Crystal & Case & Theory & Remark & Energy barrier for the domain wall to step through the defect in the easier direction [eV] & Activation energy of the single wall step that crosses the defect, taken in the harder direction [eV] & Overall energy barrier for the domain wall to pass the defect, easier direction [eV] & Highest overall energy barrier for domain-wall motion past the defect in the harder direction [eV] & Energy barrier for moving the defect-free domain wall over the same wall area [eV] \\
\hline
Mn dopant on the Zn sublattice at the (21$\bar{3}$0)-plane 180° domain wall in wurtzite ZnO & an IDB* with a kink every 2½ cells, whose step moves those kinks, charge 0, one defect per 89 Å² of wall & HSE06 on r2SCAN+rVV10 geometries & not checked against measurements & 0.466 & 0.466 & 0.513 & 0.519 & 0.486 \\